Within r2SCAN, Mg2Rh5Si3 (Cmc21) is found to have a mean Bader charge on magnesium atoms of 1.64 e, a mean Bader charge on rhodium atoms of -1.05 e and a mean Bader charge on silicon atoms of 0.67 e. Within r2SCAN+rVV10, Ba8P5At (I-4) is found to have a mean Bader charge on barium atoms of 1.28 e, a mean Bader charge on phosphorus atoms of -1.88 e and a mean Bader charge on astatine atoms of -0.80 e. Within r2SCAN, Lu2Au2In (P4/mbm) is found to have a mean Bader charge on lutetium atoms of 1.72 e, a mean Bader charge on gold atoms of -1.59 e and a mean Bader charge on indium atoms of -0.26 e. Within r2SCAN, Pd3Au7 (C2/m) is found to have a mean Bader charge on palladium atoms of 0.08 e and a mean Bader charge on gold atoms of -0.03 e. Within r2SCAN+rVV10, C3H10N2O5 (Pna2_1) is found to have a mean Bader charge on carbon atoms of 1.33 e, a mean Bader charge on hydrogen atoms of 0.48 e, a mean Bader charge on oxygen atoms of -1.27 e and a mean Bader charge on nitrogen atoms of -1.21 e. BaCeAgSeS2 (Cmcm) was studied in r2SCAN+rVV10, where its mean Bader charge on silver atoms equals 0.17 e, its mean Bader charge on barium atoms equals 1.49 e, its mean Bader charge on cerium atoms equals 1.83 e, its mean Bader charge on selenium atoms equals -1.08 e and its mean Bader charge on sulfur atoms equals -1.21 e. Within r2SCAN, Sc2RuRh (P4/mmm) is found to have a mean Bader charge on scandium atoms of 1.52 e, a mean Bader charge on ruthenium atoms of -1.56 e and a mean Bader charge on rhodium atoms of -1.49 e. Within r2SCAN, Mn4FeZnN2 (P-6m2) is found to have a mean Bader charge on manganese atoms of 0.86 e, a mean Bader charge on iron atoms of -0.15 e, a mean Bader charge on zinc atoms of -0.26 e and a mean Bader charge on nitrogen atoms of -1.51 e. Within r2SCAN, Sc2PdSi3 (P6/mmm) is found to have a mean Bader charge on scandium atoms of 1.60 e, a mean Bader charge on palladium atoms of -1.54 e and a mean Bader charge on silicon atoms of -0.55 e. Within r2SCAN, morinite (NaCa2Al2(PO4)2(OH)F4·2H2O) is found to have a mean Bader charge on fluorine atoms of -0.88 e. Zr3ZnAl3Ge2 (P-62m) was studied in r2SCAN, where its mean Bader charge on zirconium atoms equals 1.27 e, its mean Bader charge on zinc atoms equals -2.06 e, its mean Bader charge on aluminum atoms equals 0.96 e and its mean Bader charge on germanium atoms equals -2.31 e. Y2MgGeO6 (R-3) was studied in r2SCAN, where its mean Bader charge on yttrium atoms equals 2.24 e, its mean Bader charge on magnesium atoms equals 1.75 e, its mean Bader charge on germanium atoms equals 2.55 e and its mean Bader charge on oxygen atoms equals -1.46 e. P4N4F8 (P2_1/c) was studied in r2SCAN+rVV10, where its mean Bader charge on phosphorus atoms equals 3.85 e, its mean Bader charge on nitrogen atoms equals -2.21 e and its mean Bader charge on fluorine atoms equals -0.82 e. Y8IrAg2 (C2/m) was studied in r2SCAN, where its mean Bader charge on yttrium atoms equals 1.15 e, its mean Bader charge on iridium atoms equals -3.73 e and its mean Bader charge on silver atoms equals -2.75 e. Hf6NbZn5 (Immm) was studied in r2SCAN, where its mean Bader charge on hafnium atoms equals 1.05 e, its mean Bader charge on niobium atoms equals -0.84 e and its mean Bader charge on zinc atoms equals -1.10 e. Mg5Pd4Au (P4/mmm) was studied in r2SCAN, where its mean Bader charge on magnesium atoms equals 1.59 e, its mean Bader charge on palladium atoms equals -1.60 e and its mean Bader charge on gold atoms equals -1.53 e. Within r2SCAN, Y2HfRh2 (P4/mbm) is found to have a mean Bader charge on yttrium atoms of 1.56 e, a mean Bader charge on hafnium atoms of 0.76 e and a mean Bader charge on rhodium atoms of -1.95 e. Within r2SCAN, BaAgAuF6 (C2) is found to have a mean Bader charge on silver atoms of 0.78 e, a mean Bader charge on barium atoms of 1.77 e, a mean Bader charge on gold atoms of 1.42 e and a mean Bader charge on fluorine atoms of -0.66 e. Y3CuGa12 (P4/mmm) was studied in r2SCAN, where its mean Bader charge on yttrium atoms equals 1.50 e, its mean Bader charge on copper atoms equals -0.10 e and its mean Bader charge on gallium atoms equals -0.37 e. Y4Pd3Pt (Pmm2) was studied in r2SCAN, where its mean Bader charge on yttrium atoms equals 1.68 e, its mean Bader charge on palladium atoms equals -1.59 e and its mean Bader charge on platinum atoms equals -1.93 e. Within r2SCAN, Nb2FeP (P2_1/m) is found to have a mean Bader charge on niobium atoms of 1.08 e, a mean Bader charge on iron atoms of -0.70 e and a mean Bader charge on phosphorus atoms of -1.46 e. LiAcNI (R3m) was studied in r2SCAN+rVV10, where its mean Bader charge on lithium atoms equals 0.87 e, its mean Bader charge on actinium atoms equals 1.94 e, its mean Bader charge on nitrogen atoms equals -1.96 e and its mean Bader charge on iodine atoms equals -0.86 e. Cd3Ga2Te6 (C2) was studied in r2SCAN+rVV10, where its mean Bader charge on cadmium atoms equals 0.57 e, its mean Bader charge on gallium atoms equals 0.71 e and its mean Bader charge on tellurium atoms equals -0.52 e. Pt4Cu3Si (I4/mmm) was studied in r2SCAN, where its mean Bader charge on platinum atoms equals -0.60 e, its mean Bader charge on copper atoms equals 0.39 e and its mean Bader charge on silicon atoms equals 1.22 e.